DFT results

Task: estimate the r2SCAN meta-GGA result for Co5MgTi4 (space group #123) (remark: doubtful).
Answer: net magnetization 0.3 μB per atom

Task: estimate the HISS result for AgCo8NiPt2 (space group #10).
Answer: net magnetization 1.5 μB per atom

Q: What does DFT (PBEsol) give for Fe7Nb6 (space group #166) (at 8 GPa)?
A: The net magnetization is 0.4 μB per atom.

Q: What does PBEsol+U give for MnBeSe2 (space group P-4m2) (spins parallel)?
A: The net magnetization is 1.2 μB per atom.

Task: estimate the r²SCANh result for FeLiLu2O6 (space group #148) (spins up-up-down).
Answer: net magnetization 0.1 μB per atom

Q: What does vdW-DF-C09 give for FeKSe2 (space group #15)?
A: The net magnetization is 0.0 μB per atom.

Q: What does DFT (PBEsol) give for Fe4MnV (space group #216) (on the lattice of VMoFe4) (remark: doubtful)?
A: The net magnetization is 1.5 μB per atom.

Q: What does HISS give for CsFeI3 (space group #194) (spins alternating (0001) planes)?
A: The net magnetization is 0.0 μB per atom.

Task: estimate the r2SCAN meta-GGA result for defect chalcopyrite Ga2MnSe4 (+1% uniaxial strain along [001], other dimensions held).
Answer: net magnetization 0.7 μB per atom

Task: estimate the r2SCAN meta-GGA result for Ca3MnNiO6 (space group #167) (remark: not the ground state).
Answer: net magnetization 0.5 μB per atom

Task: estimate the r²SCAN+rVV10 result for C15 Fe2Hf.
Answer: net magnetization 1.2 μB per atom
Experiment gives Fe2Hf (Fd-3m) a saturation moment per atom of 0.973 μB (MgCu2 type).

Task: estimate the DFT (PBEsol) result for Fe2ZnAl (space group I4/mmm) (spins alternating (110) planes).
Answer: net magnetization 0.2 μB per atom